DFT results

| Crystal | Case | Functional | Remark | Result |
|---|---|---|---|---|
| aqueous SiF₃-OSiH₃ + HCl reaction (Si–O cleavage, SiO₂ cluster model) | 3 further explicit waters, etchant at 1 mol/L, its parts already together, associative path | LC-ωPBE-D3(BJ)/SMD//B3LYP-D4 | this method missed its lab check | Gibbs energy of the reactant complex relative to the separated reactants (25 °C) 23.5 kJ/mol; Gibbs energy of the first transition state relative to the separated reactants (Si-O forms, 25 °C) 42.5 kJ/mol; Gibbs energy of the first intermediate relative to the separated reactants (adduct, 25 °C) 32.2 kJ/mol; Gibbs energy of the second transition state relative to the separated reactants (H transfer, 25 °C) 60.2 kJ/mol; Gibbs energy of the second intermediate relative to the separated reactants (adduct, 25 °C) 37.4 kJ/mol; Gibbs energy of the third transition state relative to the separated reactants (Si-Cl forms and 2 H transfers, 25 °C) 66.9 kJ/mol |
| tBuOH adsorbed on amorphous HfO2 with 6.7 OH per nm² | coverage 0.84 per nm², intact | r²SCAN+rVV10 | one small patch, and a learned potential made the glass | net Bader charge on the adsorbate 0.03 e; vacuum level shift on adsorption -0.42 eV |
| reaction Mo((CH3)3CN)(N(CH3)2)2* → Mo(N(CH3)2)2* + (CH3)3CN* on Mo(111) | - | harmonic transition-state theory on r²SCAN+rVV10//rev-vdW-DF2 | the same calculation in rev-vdW-DF2 missed its lab check on barriers; a lower minimum than the products' lies just after the saddle | log10 of the backward rate constant in s⁻¹ (300 °C, per site at unit coverages) 5.3 |
| anatase TiO2 with 2 Al for Ti and 2 interstitial H in 8 formula units | lowest arrangement found, stress-free, space group P21 | r²SCAN+rVV10 | not checked against measurements | mean bond length of Ti 1.935 Å; effective coordination number of Ti 5.7; mean bond length of Al 1.900 Å; effective coordination number of Al 5.8; mean bond length of H 0.986 Å; effective coordination number of H 1 |